{"formula": "BaCuZn2(11-20) surface", "sg": "R3m", "case": "t_film = 4.3 Å", "xc": "PET-OMat-S (machine-learned potential)", "surface energy per unit area [J/m2]": 0.6}
{"formula": "Rh4Co", "sg": "I4/m", "case": "(110) surface, 12.5 Å film", "xc": "r2SCAN+rVV10", "remark": "doubtful: it includes the strain energy of another functional's geometry", "surface energy per unit area [J/m2]": 3.1}
{"formula": "Li9BiSb2", "sg": "Immm", "case": "(001) surface, 13.9 Å film", "xc": "HISS+SOC", "remark": "doubtful: it includes the strain energy of another functional's geometry", "surface energy per unit area [J/m2]": 0.5}
{"formula": "CaCu2Si(10-10) surface", "sg": "P63/mmc", "case": "t_film = 3.5 Å", "xc": "PET-OMAD-S (machine-learned potential)", "surface energy per unit area [J/m2]": 1.5}
{"formula": "BaHfSe3(001) surface", "sg": "Cmcm", "case": "t_film = 13.0 Å", "xc": "HISS", "remark": "doubtful: it includes the strain energy of another functional's geometry", "surface energy per unit area [J/m2]": 0.4}
{"formula": "LaNi2Al5(010) surface", "sg": "Immm", "case": "t_film = 17.5 Å", "xc": "SG4", "remark": "doubtful: it includes the strain energy of another functional's geometry", "surface energy per unit area [J/m2]": 1.8}
{"formula": "Ca2In2Bi3(100) surface", "sg": "C2/m", "case": "t_film = 8.1 Å", "xc": "HSE03", "remark": "doubtful: it includes the strain energy of another functional's geometry", "surface energy per unit area [J/m2]": 0.5}
{"formula": "Al5NP3As(100) surface", "sg": "Imm2", "case": "t_film = 5.6 Å", "xc": "r2SCAN meta-GGA", "surface energy per unit area [J/m2]": 1.1}
{"formula": "CsPdO6I", "sg": "P312", "case": "(11-20) surface, 7.7 Å film", "xc": "r2SCAN+D3(BJ)-ATM", "surface energy per unit area [J/m2]": 1.1}
{"formula": "YScN2(001) surface", "sg": "I41/amd", "case": "t_film = 9.3 Å", "xc": "DFT (PBEsol)", "surface energy per unit area [J/m2]": 1.2}
{"formula": "La3AgAl3Ge2", "sg": "P-62m", "case": "(10-10) surface, 12.6 Å film", "xc": "HSE03", "remark": "doubtful: it includes the strain energy of another functional's geometry", "surface energy per unit area [J/m2]": 0.9}
{"formula": "Ba2SrZn2Ga2(11-20) surface", "sg": "R-3m", "case": "t_film = 11.2 Å", "xc": "r2SCAN meta-GGA", "surface energy per unit area [J/m2]": 0.6}